PBEsol at r2SCAN's lattice gives the point defect N_O in quartz (SiO2) (space group P3221) (C1-symmetric defect with net charge -1) a ⟨d(N–Si)⟩ over 2 Si neighbors of the defect N of 1.625 angstrom.